Simulation summary

## NiAlIrO6 in P-31c, 193Ir Mössbauer spectrum
r2SCAN results
Ir Mössbauer isomer shift with respect to iridium metal: 1.20 mm/s

## La$_8$RuIrPd$_2$ in P2/m, Ir-193 Mossbauer data
r2SCAN results
Ir Mössbauer isomer shift with respect to iridium metal: 3.47 mm/s

## Sn$_3$IrS$_8$ in R$\bar{3}$m, Ir-193 Mossbauer data
r²SCAN+rVV10 results
Ir Mössbauer isomer shift with respect to iridium metal: -0.65 mm/s

## RhIrAsO6 in P-31c, 193Ir Mössbauer spectrum
r2SCAN results
Ir Mössbauer isomer shift with respect to iridium metal: -0.86 mm/s

## half-Heusler TaIrGe, Ir-193 Mossbauer data
r2SCAN results
Ir Mössbauer isomer shift with respect to iridium metal: 1.33 mm/s
QS(Ir): 0.00 mm/s

## Li$_2$Hg$_2$IrO$_6$ in C2/m, Ir-193 Mossbauer data
r2SCAN results
Ir Mössbauer isomer shift with respect to iridium metal: 0.70 mm/s

## Th7Ir3 in P63mc, 193Ir Mössbauer spectrum
r2SCAN results
Ir Mössbauer isomer shift with respect to iridium metal: 2.77 mm/s

## HfIrCuIn in F$\bar{4}$3m, Ir-193 Mossbauer data
r2SCAN results
Ir Mössbauer isomer shift with respect to iridium metal: 0.85 mm/s
QS(Ir): 0.00 mm/s

## NdIrP in I4$_1$md, Ir-193 Mossbauer data
r2SCAN results
Ir Mössbauer isomer shift with respect to iridium metal: 0.60 mm/s

## YGaIrO6 in P-31c, 193Ir Mössbauer spectrum
r2SCAN results
Ir Mössbauer isomer shift with respect to iridium metal: 0.89 mm/s

## Ti$_3$Ni$_2$IrAl$_3$ in P$\bar{6}$2m, Ir-193 Mossbauer data
r2SCAN results
Ir Mössbauer isomer shift with respect to iridium metal: 0.59 mm/s

## Sr$_4$Ir$_2$Ga$_3$ in C2/m, Ir-193 Mossbauer data
r2SCAN results
Ir Mössbauer isomer shift with respect to iridium metal: 0.62 mm/s